First-principles data

| Crystal | Space group | Method | Formation energy from the elements [eV atom⁻¹] |
|---|---|---|---|
| ordered Ba0.125Ca0.875Pb2 | Pm | DFT (r2SCAN) | -0.45 |